CoH(PF3)4 adsorbed on Cl-precovered (5.4 nm⁻²) Si-terminated CoSi2(111), 1.49 nm² cell by rev-vdW-DF2 -> longest Co-P bond length in the adsorbate 2.07 angstrom, longest F-P bond length in the adsorbate 1.58 angstrom, Co–H bond length in the adsorbate 1.50 angstrom